When Ca2Mn3O8 (space group C2/m, no. 12) is calculated with r2SCAN+U, the magnetisation is 0.70 T.